BaPbHf2O6 (P4/mmm), -3% biaxial strain in the (001) plane | SevenNet-l3i5 (machine-learned potential) | strain energy 31.86 meV per atom | average in-plane stress (σxx + σyy)/2 (tensile > 0) -12.47 GPa
SnGeSi10 (Cm), (001) biaxial strain, ε = +2.4% | SevenNet-0 (machine-learned potential) | strain energy 10.83 meV per atom | average in-plane stress (σxx + σyy)/2 (tensile > 0) 3.232 GPa
SrTiO3 (Amm2), [001] axis strained uniaxially by -3% | r2SCAN meta-GGA | strain energy 10.74 meV per atom | uniaxial stress σ (positive in tension) -9.499 GPa
AsRuO3 (R3m), (0001) biaxial strain, ε = +1.6% | PET-MAD-S 1.6 (machine-learned potential) | strain energy 3.809 meV per atom | average in-plane stress (σxx + σyy)/2 (tensile > 0) 2.883 GPa
Sc5InN6 (C2/m), +1% biaxial strain in the (001) plane, other dimensions held | GGA-PBE (remark: doubtful) | strain energy 3.087 meV per atom
chalcopyrite CuAlSe2, +3% (001) biaxial strain, out-of-plane dimension fixed | GGA-PBE | strain energy 15.13 meV per atom | average in-plane stress (σxx + σyy)/2 (tensile > 0) 3.607 GPa
NbCoAl (Amm2), +1% uniaxial deformation along [010], cell otherwise fixed | PET-OMat-S (machine-learned potential) | strain energy 1.239 meV per atom | uniaxial stress σ (positive in tension) 2.823 GPa
BeO (P42/mnm), (001) biaxial strain, ε = +1% | PBEsol+D3 | strain energy 1.549 meV per atom | average in-plane stress (σxx + σyy)/2 (tensile > 0) 3.284 GPa